r²SCAN run on Zr2Ni3Rh3 in Pmmm finished: ρ = 9.80 g/cm3, energy above the lowest-energy combination of other phases = -1 meV per atom, cohesive energy (E_coh) = 5.81 eV atom⁻¹, Fermi-level density of states = 0.44 per eV per atom
HSEsol run on KSnCl3 in Pm-3m finished: calculated smallest direct band-gap energy Eg,dir = 1.01 eV, calculated band gap in the presence of spin-orbit coupling = 0.63 eV, ρ = 2.65 g/cm3, energy above the lowest-energy combination of other phases = 83 meV per atom
r²SCAN+rVV10 run on Rb4AsTe4 in P3 finished: atomic volume = 41.2 Å³/atom
r²SCAN+D4 run on C10S4Cl4 in P-1 finished: atomic volume = 17.4 Å³/atom
r²SCAN run on NaReO3 in R-3c finished: calculated energy gap = 0.00 eV
r²SCAN run on Y3Ni2 in C2/m finished: ρ = 5.62 g/cm3, energy above the lowest-energy combination of other phases = 5 meV per atom, cohesive energy (E_coh) = 4.63 eV atom⁻¹, Fermi-level density of states = 0.80 per eV per atom [experimental value: Y3Ni2 (P41212): density = 5.52 g/cm³ (X-ray density, X-ray diffraction)]
r²SCAN+rVV10 run on Ti2Os in I4/mmm finished: net spin moment = 0.00 μB/atom
a constant relaxation time in r²SCAN with spin-orbit coupling run on SrSn2Sb2 in R-3m, temperature: 300, doping: 20 finished: Seebeck coefficient at 300 K and an electron concentration of 10²⁰ cm⁻³ in the constant relaxation time approximation = -121 μV K⁻¹, constant-relaxation-time thermoelectric power for 10²⁰ holes/cm³ at 300 K = 52 μV K⁻¹